Within PBEsol on r2SCAN+rVV10 geometries, a shorted capacitor of polar (Pca21) Hf0.5Zr0.5O2 (001) between Mo(110) electrodes (8 cation planes thick, ordered alloy, bcc Mo strained to fit the film, abrupt single-domain model, polarization counted from cubic fluorite, with Nb in place of the metal of the electrode's first plane at its top interface, at the bottom electrode) (remark: the same calculation in r2SCAN+rVV10 missed its lab check; includes any change in the interface's bonding) is found to have an n-type SBH difference between polarization states (away from minus toward the electrode) of -0.07 eV.
a shorted capacitor of polar (Pca21) Hf0.5Zr0.5O2 (001) between N-ended TiN(111) electrodes (8 cation planes thick, ordered alloy, rock-salt TiN strained to fit the film, abrupt single-domain model, polarization counted from cubic fluorite, with 1/2 O added and 1/2 H added for each outermost cation at its top interface, at the bottom electrode) was studied in PBEsol on r2SCAN+rVV10 geometries (remark: the same calculation in r2SCAN+rVV10 missed its lab check; an electrode reconstructed; includes any change in the interface's bonding), where its n-type SBH difference between polarization states (away from minus toward the electrode) equals -2.09 eV.
a wurtzite-type Al0.67Sc0.33N(0001) capacitor with Ti-terminated TiN(111) electrodes at zero bias (8 cation planes thick, ordered alloy with zigzag chains of the rarer cation, rock-salt TiN strained to fit the film, abrupt single-domain model, with 1 N removed and 1 O added for each outermost cation at its top interface, at the top electrode) was studied in PBEsol with a finer k-mesh on r2SCAN+rVV10 geometries (remark: the same calculation in r2SCAN+rVV10 missed its lab check; the electrode is strained by up to 5.6%; a band edge is near the Fermi level in r2SCAN+rVV10, so carriers may spill into the film; includes any change in the interface's bonding), where its n-type SBH difference between polarization states (away from minus toward the electrode) equals 0.89 eV.
a shorted capacitor of wurtzite Al0.67Sc0.33N (0001) between a tungsten (110) bottom electrode and an aluminum (111) top electrode (8 cation planes thick, ordered alloy with zigzag chains of the rarer cation, bcc W and fcc Al strained to fit the film, abrupt single-domain model, at the top electrode) was studied in LDA on r2SCAN+rVV10 geometries (remark: the same calculation in r2SCAN+rVV10 missed its lab check; an electrode reconstructed; includes any change in the interface's bonding), where its n-type SBH difference between polarization states (away from minus toward the electrode) equals -0.07 eV.
(0001)-oriented wurtzite-type Al0.86B0.14N between Ti(0001) electrodes at zero bias (8-cation-layer film, minority cations ordered in zigzag chains, hcp-Ti electrodes strained to the film lattice, monodomain) was studied in LDA on r2SCAN+rVV10 geometries (remark: the same calculation in r2SCAN+rVV10 missed its lab check; an electrode reconstructed; an interface reacted; includes any change in the interface's bonding), where its n-type SBH difference between polarization states (away from minus toward the electrode) equals -0.01 eV.
a zero-bias MIM junction of FE ZrO2(001) (Pca2_1) with Pt(111) on both sides (film: 8 cation layers, single domain, electrodes: FCC Pt strained to film, interfaces: abrupt, polarization reference: cubic fluorite) was studied in r2SCAN+rVV10 (remark: this method missed its lab check; the electrode is strained by up to 5.3%; an electrode reconstructed; includes any change in the interface's bonding), where its n-type SBH difference between polarization states (away from minus toward the electrode) equals -0.41 eV and its effective screening length λ equals -0.030 Å.
the Rh(111)/Pca2_1-Hf0.5Zr0.5O2(111)/Rh(111) junction in short circuit (6 cation planes thick, ordered alloy, fcc Rh strained to fit the film, abrupt single-domain model, polarization counted from cubic fluorite, with 1/2 O added for each outermost cation at its top interface, at the top electrode) was studied in PBEsol on r2SCAN+rVV10 geometries (remark: the same calculation in r2SCAN+rVV10 missed its lab check; includes any change in the interface's bonding), where its n-type SBH difference between polarization states (away from minus toward the electrode) equals -0.18 eV.
Within PBEsol with a finer k-mesh on r2SCAN+rVV10 geometries, a shorted capacitor of wurtzite AlN (0001) between Ti-ended TiN(111) electrodes (8 cation planes thick, rock-salt TiN strained to fit the film, abrupt single-domain model, with 1 N added for each outermost cation at its top interface, at the top electrode) (remark: the same calculation in r2SCAN+rVV10 missed its lab check; an electrode reconstructed; includes any change in the interface's bonding) is found to have an n-type SBH difference between polarization states (away from minus toward the electrode) of 0.64 eV.
a shorted MIM capacitor with a wurtzite AlN(0001) dielectric and Pt(111) electrodes (8 cation planes thick, fcc Pt strained to fit the film, abrupt single-domain model, with 1 N added for each outermost cation at its top interface, at the top electrode) was studied in PBEsol with a finer k-mesh on r2SCAN+rVV10 geometries (remark: the same calculation in r2SCAN+rVV10 missed its lab check; an electrode reconstructed; includes any change in the interface's bonding), where its n-type SBH difference between polarization states (away from minus toward the electrode) equals 1.64 eV.
a short-circuited CoSi2(001)/Hf0.5Zr0.5O2(001)/CoSi2(001) capacitor with a ferroelectric Pca2_1 film and Si-terminated electrodes (t = 12 cation layers, ordered alloy, fluorite CoSi2 strain-matched to the film, abrupt monodomain model, P = 0 for cubic fluorite) was studied in RPBE on r2SCAN+rVV10 geometries (remark: the same calculation in r2SCAN+rVV10 missed its lab check; the electrode is strained by up to 5.1%; includes any change in the interface's bonding), where its n-type SBH difference between polarization states (away from minus toward the electrode) equals -0.02 eV.
a shorted capacitor of wurtzite Al0.67Sc0.33N (0001) between Pt(111) electrodes (8 cation planes thick, ordered alloy with zigzag chains of the rarer cation, fcc Pt strained to fit the film, abrupt single-domain model, with Mo in place of the metal of the electrode's first plane at its top interface, at the top electrode) was studied in TASK on r2SCAN+rVV10 geometries (remark: the same calculation in r2SCAN+rVV10 missed its lab check; an electrode reconstructed; includes any change in the interface's bonding), where its n-type SBH difference between polarization states (away from minus toward the electrode) equals -0.77 eV.
the TiN/o-HfO2/TiN stack in short circuit ((001)-oriented Pca2_1 film, Ti-terminated (111) electrodes) (8 cation planes thick, rock-salt TiN strained to fit the film, abrupt single-domain model, polarization counted from cubic fluorite, with 1/2 O removed and 1/2 N added for each outermost cation at its top interface, at the top electrode) was studied in r2SCAN+rVV10 (remark: this method missed its lab check; a band edge is near the Fermi level in r2SCAN+rVV10, so carriers may spill into the film; electrons in the film probably pin an interface's barrier; includes any change in the interface's bonding), where its n-type SBH difference between polarization states (away from minus toward the electrode) equals 1.28 eV.
Within PBEsol on r2SCAN+rVV10 geometries, the Ir(111)/Pca2_1-Hf0.5Zr0.5O2(111)/Ir(111) junction in short circuit (6 cation planes thick, ordered alloy, fcc Ir strained to fit the film, abrupt single-domain model, polarization counted from cubic fluorite, with 1/2 O removed and 1/2 N added for each outermost cation at its top interface, at the bottom electrode) (remark: the same calculation in r2SCAN+rVV10 missed its lab check; includes any change in the interface's bonding) is found to have an n-type SBH difference between polarization states (away from minus toward the electrode) of -0.17 eV.
a short-circuited TiC(001)/PbZr0.5Ti0.5O3(001)/TiC(001) heterostructure with PbZr0.5Ti0.5O3 in the tetragonal P4mm phase (16 cation planes thick, ending in (Zr,Ti)O2 below and PbO above, ordered alloy, rock-salt TiC strained to fit the film, abrupt single-domain model, at the bottom electrode) was studied in PBEsol on r2SCAN+rVV10 geometries (remark: the same calculation in r2SCAN+rVV10 missed its lab check; the electrode is strained by up to 7.7%; carriers spilled into the film in r2SCAN+rVV10, so barriers and fields reflect a pinned band edge, not the interface; includes any change in the interface's bonding), where its n-type SBH difference between polarization states (away from minus toward the electrode) equals 0.91 eV.
a shorted capacitor of tetragonal (P4mm) PbZr0.5Ti0.5O3 (001) between Rh-ended RhAl(001) electrodes (16 cation planes thick, ending in (Zr,Ti)O2 below and PbO above, ordered alloy, CsCl-type RhAl strained to fit the film, abrupt single-domain model, at the top electrode) was studied in TASK on r2SCAN+rVV10 geometries (remark: the same calculation in r2SCAN+rVV10 missed its lab check; the electrode is strained by up to 5.2%; a band edge is near the Fermi level in r2SCAN+rVV10, so carriers may spill into the film; includes any change in the interface's bonding), where its n-type SBH difference between polarization states (away from minus toward the electrode) equals 0.60 eV.
a shorted MIM capacitor with a wurtzite Al0.67Sc0.33N(0001) dielectric and Mo(110) electrodes (8 cation planes thick, ordered alloy with zigzag chains of the rarer cation, bcc Mo strained to fit the film, abrupt single-domain model, with 1 N removed and 1 O added for each outermost cation at its top interface, at the top electrode) was studied in LDA on r2SCAN+rVV10 geometries (remark: the same calculation in r2SCAN+rVV10 missed its lab check; includes any change in the interface's bonding), where its n-type SBH difference between polarization states (away from minus toward the electrode) equals 0.11 eV.
Within RPBE on r2SCAN+rVV10 geometries, a zero-bias MIM junction of FE HfO2(111) (Pca2_1) with Ru(0001) on both sides (6 cation planes thick, hcp Ru strained to fit the film, abrupt single-domain model, polarization counted from cubic fluorite, with 1/2 O added and 1/2 H added for each outermost cation at its top interface, at the bottom electrode) (remark: the same calculation in r2SCAN+rVV10 missed its lab check; includes any change in the interface's bonding) is found to have an n-type SBH difference between polarization states (away from minus toward the electrode) of -0.17 eV.
a zero-bias MIM junction of FE Hf0.5Zr0.5O2(001) (Pca2_1) with W(110) on both sides (8 cation planes thick, ordered alloy, bcc W strained to fit the film, abrupt single-domain model, polarization counted from cubic fluorite, with Ti in place of all the outermost cations at its top interface, at the top electrode) was studied in r2SCAN+rVV10 (remark: this method missed its lab check; includes any change in the interface's bonding), where its n-type SBH difference between polarization states (away from minus toward the electrode) equals -0.36 eV and its effective screening length λ equals -0.027 Å.
a zero-bias MIM junction of FE ZrO2(001) (Pca2_1) with Mo(110) on both sides (8 cation planes thick, bcc Mo strained to fit the film, abrupt single-domain model, polarization counted from cubic fluorite, with 1/2 N added for each outermost cation at its top interface, at the bottom electrode) was studied in TASK on r2SCAN+rVV10 geometries (remark: the same calculation in r2SCAN+rVV10 missed its lab check; includes any change in the interface's bonding), where its n-type SBH difference between polarization states (away from minus toward the electrode) equals -0.09 eV.
Within r2SCAN+rVV10, a shorted capacitor of polar (Pca21) Hf0.5Zr0.5O2 (001) between Ta(001) electrodes (8 cation planes thick, ordered alloy, bcc Ta strained to fit the film, abrupt single-domain model, polarization counted from cubic fluorite) (remark: this method missed its lab check; includes any change in the interface's bonding) is found to have an n-type SBH difference between polarization states (away from minus toward the electrode) of 0.31 eV and an effective screening length λ of 0.027 Å.
Within LDA on r2SCAN+rVV10 geometries, a zero-bias MIM junction of FE Hf0.5Zr0.5O2(001) (Pca2_1) with Ag(111) on both sides (single-domain ordered-alloy film of 8 cation layers, abrupt interfaces, fcc-Ag coherently strained to the film, cubic fluorite as the polarization reference) (remark: the same calculation in r2SCAN+rVV10 missed its lab check; includes any change in the interface's bonding) is found to have an n-type SBH difference between polarization states (away from minus toward the electrode) of -0.48 eV.
a shorted capacitor of polar (Pca21) HfO2 (001) between W(110) electrodes (8 cation planes thick, bcc W strained to fit the film, abrupt single-domain model, polarization counted from cubic fluorite, with 1/2 O added and 1/2 H added for each outermost cation at its top interface, at the top electrode) was studied in RPBE on r2SCAN+rVV10 geometries (remark: the same calculation in r2SCAN+rVV10 missed its lab check; includes any change in the interface's bonding), where its n-type SBH difference between polarization states (away from minus toward the electrode) equals -0.05 eV.
a shorted capacitor of polar (Pca21) Hf0.5Zr0.5O2 (001) on Ti-ended TiN(111) and under W(110) (8 cation planes thick, ordered alloy, rock-salt TiN and bcc W strained to fit the film, abrupt single-domain model, polarization counted from cubic fluorite, at the top electrode) was studied in RPBE on r2SCAN+rVV10 geometries (remark: the same calculation in r2SCAN+rVV10 missed its lab check; includes any change in the interface's bonding), where its n-type SBH difference between polarization states (away from minus toward the electrode) equals -0.58 eV.
a zero-bias MIM junction of FE ZrO2(111) (Pca2_1) with Ru(0001) on both sides (6 cation planes thick, hcp Ru strained to fit the film, abrupt single-domain model, polarization counted from cubic fluorite, with 1/2 O removed and 1/2 N added for each outermost cation at its top interface, at the top electrode) was studied in PBEsol on r2SCAN+rVV10 geometries (remark: the same calculation in r2SCAN+rVV10 missed its lab check; includes any change in the interface's bonding), where its n-type SBH difference between polarization states (away from minus toward the electrode) equals 0.08 eV.
Within LDA on r2SCAN+rVV10 geometries, a shorted MIM capacitor with a wurtzite Al0.75Sc0.25N(0001) dielectric and V(110) electrodes (N = 8 cation planes, ordered supercell with zigzag chains of the less abundant cation, bcc V adapted to the film's in-plane lattice, single domain) (remark: the same calculation in r2SCAN+rVV10 missed its lab check; the electrode is strained by up to 5.3%; an interface reacted; includes any change in the interface's bonding) is found to have an n-type SBH difference between polarization states (away from minus toward the electrode) of -0.50 eV.
a shorted capacitor of wurtzite Al0.75Y0.25N (0001) between Zr-ended ZrN(111) electrodes (8 cation planes thick, ordered alloy with zigzag chains of the rarer cation, rock-salt ZrN strained to fit the film, abrupt single-domain model) was studied in PBEsol on r2SCAN+rVV10 geometries (remark: the same calculation in r2SCAN+rVV10 missed its lab check; carriers spilled into the film in r2SCAN+rVV10, so barriers and fields reflect a pinned band edge, not the interface; includes any change in the interface's bonding), where its n-type SBH difference between polarization states (away from minus toward the electrode) equals -1.54 eV.
Within RPBE on r2SCAN+rVV10 geometries, a shorted Hf0.5Zr0.5O2 FeCAP (Pca21 phase, (001) orientation) with RuAl(110) on both sides (8 cation planes thick, ordered alloy, CsCl-type RuAl strained to fit the film, abrupt single-domain model, polarization counted from cubic fluorite, with 1/2 O added and 1/2 H added for each outermost cation at its top interface, at the bottom electrode) (remark: the same calculation in r2SCAN+rVV10 missed its lab check; includes any change in the interface's bonding) is found to have an n-type SBH difference between polarization states (away from minus toward the electrode) of -0.10 eV.
Within PBEsol with a finer k-mesh on r2SCAN+rVV10 geometries, a zero-bias MIM junction of FE ZrO2(001) (Pca2_1) with Ti(0001) on both sides (abrupt-interface single-domain slab with 8 cation planes, film lattice imposed in plane on hcp Ti, zero of polarization at cubic fluorite) (remark: the same calculation in r2SCAN+rVV10 missed its lab check; includes any change in the interface's bonding) is found to have an n-type SBH difference between polarization states (away from minus toward the electrode) of 0.30 eV.
Within r2SCAN+rVV10, (0001)-oriented wurtzite-type Ga0.67Sc0.33N between Re(0001) electrodes at zero bias (8-cation-layer film, minority cations ordered in zigzag chains, hcp-Re electrodes strained to the film lattice, monodomain) (remark: this method missed its lab check; an interface reacted; includes any change in the interface's bonding) is found to have an n-type SBH difference between polarization states (away from minus toward the electrode) of -0.15 eV and an effective screening length λ of -0.006 Å.
Within RPBE on r2SCAN+rVV10 geometries, a wurtzite-type ZnO(0001) capacitor with Hf-terminated HfN(111) electrodes at zero bias (single-domain model, film thickness of 8 cation planes, HfN (rock salt) epitaxially strained to the film) (remark: the same calculation in r2SCAN+rVV10 missed its lab check; an interface reacted; sensitive to the k-mesh; a band edge is near the Fermi level in r2SCAN+rVV10, so carriers may spill into the film; includes any change in the interface's bonding) is found to have an n-type SBH difference between polarization states (away from minus toward the electrode) of 0.18 eV.
Within LDA on r2SCAN+rVV10 geometries, a short-circuited WSi2(001)/HfO2(001)/WSi2(001) capacitor with a ferroelectric Pca2_1 film and Si-terminated electrodes (8 cation planes thick, tetragonal WSi2 strained to fit the film, abrupt single-domain model, polarization counted from cubic fluorite) (remark: the same calculation in r2SCAN+rVV10 missed its lab check; includes any change in the interface's bonding) is found to have an n-type SBH difference between polarization states (away from minus toward the electrode) of -0.91 eV.
a short-circuited CoSi2(001)/HfO2(001)/CoSi2(001) capacitor with a ferroelectric Pca2_1 film and Si-terminated electrodes (idealized single-domain stack with sharp interfaces, film of 8 cation planes, its in-plane lattice imposed on CoSi2 (CaF2 prototype), polarization taken as the change from cubic fluorite) was studied in PBEsol on r2SCAN+rVV10 geometries (remark: the same calculation in r2SCAN+rVV10 missed its lab check; the electrode is strained by up to 5.6%; includes any change in the interface's bonding), where its n-type SBH difference between polarization states (away from minus toward the electrode) equals 0.01 eV.